First-principles data

BaO6SnSrTi in Pmm2 was studied in RPBE (remark: doubtful: it includes the strain energy of another functional's geometry), where its alloy formation enthalpy from the P4mm parent compounds Ba2TiSnO6 and Sr2TiSnO6 equals 4.006 meV atom⁻¹.